Computed values

According to DD-RSH-CAM, SbSeBr in P3m1 has a theoretical Eg of 1.48 eV. As measured, SbSeBr (SbSI type, Pnma) has a band gap of 1.84 eV.
According to LDA, Ga₂STe₂ in Imm2 (+1.5% equibiaxial strain in (100)) has a directionally averaged hole effective mass (harmonic mean) of 0.390 mₑ.
According to MS1, Pb₄SSe₂Te in F222 (remark: doubtful) has an electron effective mass of 0.16 mₑ.
At the PET-OMAD-S (machine-learned potential) level, the Sc-Pt-In compound ScPt₅In₂ in I4/mmm (-1.5% equibiaxial strain in (001)) shows an atomic volume of 16.2 Å3/atom.
At the GGA-PBEsol level, calcium aluminum telluride (CaAl₂Te₄) in I422 shows a heat of formation of -0.73 eV atom⁻¹.
According to r²SCAN, calcium iron nickel silicide (CaFeNiSi₂) in I4̄m2 (biaxially strained by -3% in the (001) plane, cell otherwise fixed) has a ⟨dNN⟩ of 2.378 Å, a shortest Si–neighbor distance in the first coordination shell of 2.234 Å and a maximum first-shell bond length around silicon of 2.559 Å.
According to EAM (force field), the Pt-Ag-Cu compound Pt₂AgCu₂ in I4mm (remark: without LO-TO splitting) has a highest-frequency Γ mode without LO–TO splitting of 228 cm-1.
According to PET-MAD-S 1.6 (machine-learned potential), ZrTi2SnS8 in C2/m (+3% shear strain between [010] and [001]) has an E_strain of 1.148 meV/atom and a shear stress component of 0.599 GPa.
At the r²SCAN level, lead hafnium zirconium oxide (Pb₂Hf₂ZrO₈) in C2/m (pressurized to 20 GPa) shows an onset of the high-absorption region (α ≥ 10/μm) of 4.124 eV, a reflectance R at λ = 589 nm of 15.60 %, a n(589 nm) of 2.306, a k at 589 nm of 0.000, a n(193 nm) of 2.727 and a k at 193 nm of 1.056.
At the HSEsol level, the Pd-Cu compound PdCu₄ in Immm shows an average DOS within approximately ±0.2 eV of the Fermi level of 0.226 states/eV per atom.
According to GGA-PBEsol, tungsten telluride (W₅Te₈) in C2/m has an average DOS within approximately ±0.4 eV of the Fermi level of 0.561 states/eV per atom.
According to MACE-MPA-0 (machine-learned potential), Hg₂GeTe₄ in I4̄ has a bulk modulus B0 of 20 GPa.
At the PET-OMat-S (machine-learned potential) level, scandium iron gallium carbide (Sc₂FeGaC) in P4/mmm shows a heat of formation of -0.53 eV atom⁻¹.
At the rev-vdW-DF2 level, Pt2Ti2MoWS12 in C2 shows a density of 5.622 g/cm3, a ⟨dNN⟩ of 2.368 Å, an a-axis lattice constant of 12.76 Å, a b of 10.27 Å, a unit cell dimension c of 5.787 Å and a cell angle beta (conventional cell) of 116.3 °.
According to HSE, the Ir-Pt-Ag-Al compound IrPt₂AgAl₄ in Pmmm has an average DOS within approximately ±0.2 eV of the Fermi level of 0.265 states/eV per atom.
According to LDA, W₂MoS₂Se₂Te₂ in P3m1 (remark: doubtful: it includes the strain energy of another functional's geometry) has a heat of formation of -0.59 eV atom⁻¹.
According to rev-vdW-DF2, tantalum molybdenum sulfide (TaMo₃S₈) in Imm2 (pressurized to 3 GPa) has an atomic volume of 17.0 Å3/atom.
At the GGA-PBEsol level, gallium cobalt fluoride (GaCoF₆) in R3̄ ([0001] axis strained uniaxially by -1.5%) shows a magnetic moment per atom of 0.50 Bohr magnetons per atom.
At the MACE-MPA-0 (machine-learned potential) level, the Ta-Mn compound Ta₁₁Mn in Cmmm shows a heat of formation of -0.01 eV atom⁻¹.
At the GGA-PBEsol level, Ca₂Mg₂SiGe in P2₁/m shows an atomic volume of 22.5 Å3/atom.
According to r²SCAN, InAl₂P₂Sb in Cm has a heat of formation of -0.46 eV atom⁻¹.
At the r²SCAN level, MgHgZnS3 in Imm2 shows a directionally averaged hole effective mass (harmonic mean) of 0.470 mₑ.
According to HISS, the V-Nb-Co compound VNbCo₆ in P6̄m2 has a theoretical Eg of 0.00 eV.
At the r²SCAN level, PdNi5 in C2/m shows an average DOS within approximately ±0.2 eV of the Fermi level of 1.233 states/eV per atom, a spin polarization P close to the Fermi level of -77.20 % and a largest on-site spin moment of 0.781 Bohr magnetons.